Simulation summary

## hydroxylated monoclinic HfO2(001), with 7.6 bridging OH per nm², then modified (OH replaced by F: 0.9 per nm²), recoil ejection of HfF from the surface, whole-group outward normal kick of HfF (shared ligands counted), surface bonds 5 Hf-O + 1 F-Hf, Hf depth 1.75 Å below the highest atom, 1.06 nm² cell at 0 K
PBEsol on r²SCAN geometries results
remark: not checked against measurements
energy to remove a neutral HfF fragment to infinity without any relaxation: 20.38 eV